At the r2SCAN+U level, HfLu4O14Ti3 (space group Cm, no. 8) shows a density ρ of 7.93 g/cm³ and a formation energy ΔE_cp relative to the most competing phases of 24 meV/atom.
According to PBEsol, Ba2AgO3 (space group Immm) has a density ρ of 6.75 g/cm³, a formation energy ΔE_cp relative to the most competing phases of -55 meV/atom and a DOS(E_F) of 0.10 per eV per atom.
According to r2SCAN, Ge2O6Sn (space group C2/c, no. 15) has a density ρ of 5.00 g/cm³, a formation energy ΔE_cp relative to the most competing phases of 78 meV/atom and a cohesion energy of 4.88 eV/atom.
At the PBEsol level, GeMgNiZn2 (space group P4/nmm, no. 129) shows a density ρ of 6.26 g/cm³, a formation energy ΔE_cp relative to the most competing phases of 97 meV/atom and a DOS(E_F) of 0.29 per eV per atom.
At the r2SCAN+rVV10 level, Li3Se4 (space group P-1, no. 2) shows a density ρ of 3.69 g/cm³ and a cohesion energy of 3.07 eV/atom.
At the r2SCAN+rVV10 level, CuSc2Tc (space group Fm-3m, no. 225) shows a density ρ of 6.30 g/cm³, a formation energy ΔE_cp relative to the most competing phases of 24 meV/atom, a cohesion energy of 5.04 eV/atom and a DOS(E_F) of 0.47 per eV per atom.
According to r2SCAN, Na7ScSe2 (space group R-3m, no. 166) has a density ρ of 1.83 g/cm³, a formation energy ΔE_cp relative to the most competing phases of 52 meV/atom, a cohesion energy of 2.38 eV/atom and a DOS(E_F) of 0.38 per eV per atom.
According to PBEsol, PaSn4 (space group P4/mmm) has a density ρ of 9.33 g/cm³, a formation energy ΔE_cp relative to the most competing phases of 29 meV/atom and a DOS(E_F) of 0.82 per eV per atom.
According to r2SCAN+rVV10, Ca3PbTe4 (space group Pm-3m, no. 221) has a density ρ of 5.31 g/cm³, a formation energy ΔE_cp relative to the most competing phases of 6 meV/atom and a cohesion energy of 4.03 eV/atom.
According to r2SCAN, Cd3Ga2P4S4Si2 (space group P-4, no. 81) has a density ρ of 3.94 g/cm³, a formation energy ΔE_cp relative to the most competing phases of 18 meV/atom and a cohesion energy of 3.48 eV/atom.
According to r2SCAN, Hf2Mn3Co (space group P4332) has a density ρ of 10.39 g/cm³, a formation energy ΔE_cp relative to the most competing phases of 34 meV/atom, a cohesion energy of 4.74 eV/atom and a DOS(E_F) of 0.37 per eV per atom.
According to r2SCAN+rVV10, AsSW (space group R-3m, no. 166) has a density ρ of 8.68 g/cm³, a formation energy ΔE_cp relative to the most competing phases of 111 meV/atom and a cohesion energy of 5.24 eV/atom.
According to r2SCAN, delta-NiIn (space group Pm-3m) has a density ρ of 9.54 g/cm³, a formation energy ΔE_cp relative to the most competing phases of 106 meV/atom, a cohesion energy of 3.64 eV/atom and a DOS(E_F) of 0.43 per eV per atom.
According to r2SCAN+U, Ag2NiGeO4 (space group P2/m) has a density ρ of 7.19 g/cm³ and a formation energy ΔE_cp relative to the most competing phases of -37 meV/atom.
According to r2SCAN, CdPt3O6 (space group Cmmm) has a density ρ of 11.23 g/cm³, a formation energy ΔE_cp relative to the most competing phases of -60 meV/atom and a cohesion energy of 4.35 eV/atom.
According to LDA, BiMgPt (space group F-43m, no. 216) has a density ρ of 10.92 g/cm³, a formation energy ΔE_cp relative to the most competing phases of 15 meV/atom and a DOS(E_F) of 0.37 per eV per atom.
At the r2SCAN level, Mn2NRu6 (space group P-3m1, no. 164) shows a density ρ of 10.85 g/cm³, a cohesion energy of 5.58 eV/atom and a DOS(E_F) of 0.685 per eV per atom.
According to r2SCAN+rVV10, AsCdIn3Se4 (space group C2221, no. 20) has a density ρ of 5.50 g/cm³, a formation energy ΔE_cp relative to the most competing phases of 8 meV/atom and a cohesion energy of 3.20 eV/atom.
At the r2SCAN+rVV10 level, Tl6Ti2O6S (space group C2/m) shows a density ρ of 7.34 g/cm³, a formation energy ΔE_cp relative to the most competing phases of 23 meV/atom and a cohesion energy of 4.68 eV/atom.
At the r2SCAN+rVV10 level, CdHgS4Sn (space group Imma, no. 74) shows a density ρ of 5.74 g/cm³, a formation energy ΔE_cp relative to the most competing phases of 31 meV/atom and a cohesion energy of 3.04 eV/atom.
At the PBEsol level, C3InNb2Sc2 (space group P63/mmc, no. 194) shows a density ρ of 6.29 g/cm³, a formation energy ΔE_cp relative to the most competing phases of -37 meV/atom and a DOS(E_F) of 0.28 per eV per atom.
Experimentally, AgO3V (orthorhombic) has a density of 5200 kg/m³. According to r2SCAN, AgO3V (space group Fmmm, no. 69) has a density ρ of 4.26 g/cm³, a formation energy ΔE_cp relative to the most competing phases of 98 meV/atom and a cohesion energy of 4.97 eV/atom.
At the vdW-DF3-opt2 level, Al2Ba3Rh3 (space group P-62m, no. 189) shows a density ρ of 5.90 g/cm³ and a DOS(E_F) of 0.808 per eV per atom.
At the r2SCAN level, H6MgZr2 (space group P-3m1, no. 164) shows a density ρ of 4.37 g/cm³, a formation energy ΔE_cp relative to the most competing phases of 21 meV/atom, a cohesion energy of 3.52 eV/atom and a DOS(E_F) of 0.14 per eV per atom.
At the r2SCAN+rVV10 level, Li3LuAt6 (space group C2/m) shows a density ρ of 6.88 g/cm³ and a formation energy ΔE_cp relative to the most competing phases of 4 meV/atom.
At the r2SCAN level, Ga4GeO4 (space group I-4, no. 82) shows a density ρ of 4.91 g/cm³, a formation energy ΔE_cp relative to the most competing phases of 236 meV/atom and a cohesion energy of 4.29 eV/atom.
According to r2SCAN+rVV10, SnP2Se3S3 (space group R3) has a density ρ of 3.87 g/cm³, a formation energy ΔE_cp relative to the most competing phases of 8 meV/atom and a cohesion energy of 3.39 eV/atom.
According to r2SCAN+U, MgO7V3 (space group Pmmn, no. 59) has a density ρ of 3.65 g/cm³ and a formation energy ΔE_cp relative to the most competing phases of 32 meV/atom.
According to r2SCAN, LiLuMg18S4Se16 (space group P3m1, no. 156) has a density ρ of 4.13 g/cm³, a formation energy ΔE_cp relative to the most competing phases of 34 meV/atom and a cohesion energy of 3.75 eV/atom.
At the r2SCAN level, Re3CN (space group R3m) shows a density ρ of 17.40 g/cm³, a formation energy ΔE_cp relative to the most competing phases of 68 meV/atom, a cohesion energy of 7.02 eV/atom and a DOS(E_F) of 0.35 per eV per atom.
According to r2SCAN, Be3O8V2 (space group C2, no. 5) has a density ρ of 3.18 g/cm³, a formation energy ΔE_cp relative to the most competing phases of 108 meV/atom and a cohesion energy of 5.94 eV/atom.
At the r2SCAN level, Ca2O7Te2 (space group Fd-3m, no. 227) shows a density ρ of 4.95 g/cm³, a formation energy ΔE_cp relative to the most competing phases of 199 meV/atom, a cohesion energy of 4.45 eV/atom and a DOS(E_F) of 0.21 per eV per atom.